Calculated properties

According to r²SCAN, LaGd4Y3O8Te2F4 (P4mm) has an enthalpy of formation of -3.72 eV per atom.
According to r²SCAN, Co3Ga3O8 (R-3m) has an enthalpy of formation of -1.68 eV per atom.
At the r²SCAN level, Cd3Ga2Si2P4S4 (P-4) shows an enthalpy of formation of -0.57 eV per atom.
At the r²SCAN level, PrFeN2 (Cmcm) shows an enthalpy of formation of -0.94 eV per atom.